formula, system, theory, Bader charge of the reacting Sn at the TS [e], Bader charge of the reacting F at the TS [e], Bader charge of the reacting Ge at the TS [e], Bader charge of the reacting Cl at the TS [e]
SnF4(001), "ligand transfer F* + GeCl4 → Cl* + GeFCl3, which hands Cl to a top Sn atom (originally bonded to 6 F), 1.65 nm^2 surface supercell", r2SCAN+rVV10, 2.77, -0.73, 2.04, -0.46